Computed values

LiCuAlGaSe4 (space group I-4)
functional: DFT-PBEsol
bulk modulus: 56 GPa

Mn5FeCo6 (space group Cmmm)
functional: MEAM (force field)
bulk modulus: 183 GPa

Ba2YS3 (space group P-3m1)
functional: DFT-PBEsol
bulk modulus: 62 GPa

Mg2Pd10AlGa3 (space group Amm2)
functional: PET-OMat-S (machine-learned potential)
bulk modulus: 129 GPa

Ni3Pd3C2 (space group C2)
functional: PET-OMat-S (machine-learned potential)
bulk modulus: 174 GPa

Ti6CuGa2 (space group P-62m)
functional: DFT-r2SCAN
bulk modulus: 132 GPa

NbNi2Al3 (space group P4/mmm)
functional: DFT-PBEsol
bulk modulus: 166 GPa

Rh3Cu3S8 (space group R-3m)
functional: PET-MAD-S 1.6 (machine-learned potential)
bulk modulus: 105 GPa